Simulation summary

ordered Ta0.2Nb0.8N in P-6m2 | PET-OMAD-S (machine-learned potential) | C44: 183.2 GPa
Ni2Pd in P-3m1 | MEAM (force field) | C44: 64.17 GPa | Hill-averaged Poisson ratio: 0.329 | polycrystalline longitudinal elastic wave velocity vl: 5.343 km/s | isotropic aggregate VS: 2.695 km/s | ΘD (elastic): 387.9 K